Calculations on the Si PKA in elemental silicon (space group Fd-3m, No. 227) (4-fold coordinated by Si, 144 atoms in the cell, 0 K, knock-on direction ≈3° from [-2-1-1] and 59° from an outward bond vector, Si atom 4.4 Å ahead and 0.8 Å off that line, one run with recoil energy 11.9 eV) with r2SCAN molecular dynamics yield a potential energy relative to the perfect crystal at 38.44 fs of 8.29 eV, a potential energy relative to the perfect crystal at 57.99 fs of 9.22 eV and a potential energy relative to the perfect crystal at 81.61 fs of 10.53 eV.
Calculations on the reaction CH3O3S* + H2 → MeSO3H + H* at a full inhibitor layer of methanesulfonic acid (bound by MeSO3H → CH3SO3* + ½ H2; 5.7 per nm²) on Ru (0001), bare (surface cell area 1.57 nm²) with r2SCAN+rVV10 (remark: this method missed its lab check on layers' densities and losses; the reference surface relaxed to a lower form) yield a ΔE, separated reactants → adsorbed products of 0.70 eV, a ΔE, separated reactants → separated products of 2.10 eV and a desorption energy of the gaseous by-product of 1.40 eV.
Calculations on interstitial zinc (Zn_{i}) diffusion in α-quartz silicon(IV) oxide (space group P3221, No. 154) (path: the lowest for long-range travel along one line, charge 0) with GGA-PBEsol (remark: not checked against measurements) yield a barrier height for migration of 0.07 eV.
With GGA-PBEsol, we obtain for ScIr3B (space group Pm-3m, No. 221) (r²SCAN geometry) a resistivity–mean free path product, constant-λ approximation of 13.9 ×10⁻¹⁶ Ω m².